DFT results

With r2SCAN, we obtain for BaIO6RbSr (space group No. 146) a formation energy of -1.84 eV/atom.
Calculations on delafossite CuO2Y (space group No. 166) (+1% uniaxial strain parallel to [11-20]) with r2SCAN yield an energy relative to the unstrained cell of 0.718 meV/atom and a uniaxial stress, positive in tension of 1.497 GPa.